Calculated properties

When the NiSb2F12 (011) surface in P-1, No. 2 (outermost layer F, subsurface F and F, from the bulk band edges) is calculated with hybrid DFT (HSE06), the ionisation energy is 11.53 eV.
When the (010) surface of Sc8Ru2Ga in Imm2 (ending in Sc2Ga over Sc and, on the other side, ending in Sc over ScRu) is calculated with DFT (r2SCAN), the mean surface excess energy per unit area is 1.50 J/m^2 and the half the trace of the mean surface stress tensor (tensile positive) is 0.9 N/m.
When the SrZn11 (110) surface in I4_1/amd, No. 141 (outermost layer half a plane of SrZn, subsurface 2 Zn) is calculated with DFT (r2SCAN), the electron work function is 3.67 eV.
When Cr on Mg's site in MgInAlTe4 in I-4 is calculated with r2SCAN+rVV10 with HSE06 band edges, the number of unpaired spins in charge state +1 is 3, the number of unpaired spins in charge state 0 is 4 and the number of unpaired spins in charge state -1 is 5.
We ran r2SCAN with HSE06 band edges on the I(Te) defect in RuAsTe in P2_1/c, No. 14 (remark: further charges may be stable) and found that its ε(+/0) − E_v is 1.62 eV and its E_c − ε(+/0) is 0.02 eV.
We ran r2SCAN+U on the (001) surface of SrMnO3 in C2221 (ending in half a plane of SrO over O and Mn, from the bulk band edges) and found that its E_vac − E_CBM is 3.69 eV.
We ran r2SCAN with HSE06 band edges on the Ru(i) defect in Pb2ZrTiO6 in R3m, No. 160 (at the allowed chemical potentials that minimize its formation energy) (remark: further charges may be stable) and found that its formation energy at the VBM for charge state +4 is -4.13 eV, its formation energy at the VBM for charge state +3 is -2.56 eV and its formation energy at the VBM for charge state 0 is 3.36 eV.
When the (010) surface of Ba5SrO6 in C2/m (ending in Ba2O2 over BaSrO2, from the bulk band edges) is calculated with hybrid DFT (HSE06), the E_vac − E_CBM is -0.04 eV.
We ran DFT (r2SCAN) on the Nb3SiC (100) surface in Cmcm, No. 63 (outermost layer Nb3SiC, subsurface Nb3SiC) and found that its mean tensile surface stress (τ_11 + τ_22)/2 is 1.6 N/m.
When the N(Se) defect in CdGaSbSe in R3m, No. 160 (at the allowed chemical potentials that minimize its formation energy) is calculated with r2SCAN+rVV10 with HSE06 band edges, the defect formation enthalpy with the Fermi energy at midgap is 1.75 eV.
We ran DFT (r2SCAN) on the neutral V(In) defect in CaRhIn in Pnma, No. 62 (In-rich conditions) (remark: ends as Rh on In's site beside a vacancy of Rh) and found that its ΔE_f is 2.24 eV.
When the S(i) defect in SiS2 in P2_1/c, No. 14 is calculated with r2SCAN+rVV10 with HSE06 band edges, the number of unpaired spins in charge state +1 is 1, the number of unpaired spins in charge state 0 is 0.00 and the number of unpaired spins in charge state -2 is 0.00.
When the (100) surface of BaGaSbO5 in C2/c (ending in O over O and BaGaSbO, from the bulk band edges) is calculated with hybrid DFT (HSE06), the ionisation energy is 7.49 eV.
We ran DFT (r2SCAN) on the Zr2Ni2Sn (100) surface in P4/mbm, No. 127 (outermost layer Zr, subsurface Ni) and found that its electron work function is 3.68 eV.
We ran r2SCAN with HSE06 band edges on interstitial O in CaGe2O5 in P-1 (remark: further charges may be stable) and found that its ε(0/−) − E_v is 2.77 eV, its E_c − ε(0/−) is 1.85 eV, its ε(−/2−) − E_v is 2.99 eV and its E_c − ε(−/2−) is 1.63 eV.
We ran DFT (r2SCAN) on the Ge(Al)-F(O) associate in α-Al2O3 and found that its lowest obtained energy ΔE_min at 3.22 Å defect spacing and charge +2, measured from the closest-pair configuration is -0.23 eV, its lowest obtained energy ΔE_min at 3.43 Å defect spacing and charge +2, measured from the closest-pair configuration is -0.25 eV, its lowest obtained energy ΔE_min at 3.56 Å defect spacing and charge +2, measured from the closest-pair configuration is -0.27 eV, its lowest obtained energy ΔE_min at 3.86 Å defect spacing and charge +2, measured from the closest-pair configuration is -0.23 eV, its lowest obtained energy ΔE_min at 4.16 Å defect spacing and charge +2, measured from the closest-pair configuration is -0.21 eV and its lowest obtained energy ΔE_min at 4.33 Å defect spacing and charge +2, measured from the closest-pair configuration is -0.28 eV.
We ran DFT (r2SCAN) on the Ba(SCN)2 (11-1) surface in C2/c, No. 15 (outermost layer S, subsurface C, from the bulk band edges) and found that its ionisation energy is 6.67 eV.
When the YRh5 (10-11) surface in P6/mmm, No. 191 (outermost layer half a plane of Rh, subsurface YRh2) is calculated with DFT (r2SCAN), the electron work function is 4.32 eV.
We ran r2SCAN+rVV10 on a randomly mixed alloy of MoxMn1−xTe2 (x = 0.65) in P6_3/mmc, No. 194 and found that its average Mo–Te bond length is 2.73 Å and its average Mn–Te bond length is 2.70 Å.
We ran r2SCAN with HSE06 band edges on the Mg(Cu) defect in AgCu2PS4 in I-42m, No. 121 (at the allowed chemical potentials that minimize its formation energy) (remark: further charges may be stable) and found that its formation energy at the VBM for charge state +1 is -0.08 eV and its formation energy at the VBM for charge state -1 is 3.89 eV.
We ran r2SCAN+U on a randomly mixed alloy of Ni1.833Zn1.167V2O8 in Cmce, No. 64 and found that its average Ni–O bond length is 2.06 Å and its average Zn–O bond length is 2.09 Å.
When the C(N) defect in chalcopyrite BeSiN2 in I-42d, No. 122 is calculated with r2SCAN with HSE06 band edges, the ε(0/−) − E_v is 2.30 eV and the E_c − ε(0/−) is 2.56 eV.
When the CaFeGaO4 (010) surface in Cmcm, No. 63 (outermost layer half a plane of O, subsurface FeGa) is calculated with r2SCAN+U, the shift of the outer O atoms toward the vacuum, relative to the slab midplane is -0.04 Å.
When the mixed-valence perovskite CsAuI3 (101) surface (outermost layer half a plane of Cs, subsurface 2 I, from the bulk band edges) is calculated with r2SCAN+rVV10, the E_vac − E_CBM is 5.28 eV.
We ran DFT (r2SCAN) on the (100) surface of Ca3PtZn3 in C2/m (ending in Ca over Zn) and found that its surface energy per unit area is 0.77 J/m^2.
When Pt vacancy in PtS2 in R-3m is calculated with r2SCAN+rVV10 with HSE06 band edges, the ZPL (e⁻ capture at q = +1) is 1.55 eV, the reorganisation energy λ for electron capture by a centre of charge +1 is 0.17 eV, the peak emission energy E_em for electron capture at charge +1 (if radiative) is 1.39 eV and the emission bandwidth at 300 K for electron capture by a center of charge +1 is 0.22 eV.
When the Cu2MnGaS4 (101) surface in I-42m, No. 121 (outermost layer half a plane of S, subsurface Mn and, on the other side, outermost layer half a plane of S, subsurface Cu) is calculated with DFT (r2SCAN), the mean surface excess energy per unit area is 0.73 J/m^2 and the half the trace of the mean surface stress tensor (tensile positive) is 0.2 N/m.
When vanadium on the copper site in SrCuInS3 in P2_1/m, No. 11 (at the allowed chemical potentials that minimize its formation energy) is calculated with r2SCAN with HSE06 band edges, the formation energy at the VBM for charge state -2 is 5.31 eV and the formation energy at the VBM for charge state -3 is 7.65 eV.
When the (001) surface of CuWO4 in P-1 (ending in half a plane of O over WO2) is calculated with DFT (r2SCAN), the unoccupied surface-state position below the conduction band edge is 0.51 eV and the mean tensile surface stress (τ_11 + τ_22)/2 is 1.1 N/m.
When VMo2O6 in P4_2/mnm, No. 136 is calculated with DFT (r2SCAN), the theoretical band gap is 0.00 eV.
We ran DFT (r2SCAN) on the neutral V(Mg) defect in MgCuAl4 in Cmcm, No. 63 (Mg-rich conditions) and found that its ΔE_f is 0.84 eV.
When the ZrCu4Ag (111) surface in F-43m, No. 216 (outermost layer Ag, subsurface Cu) is calculated with DFT (r2SCAN), the electron work function is 4.63 eV.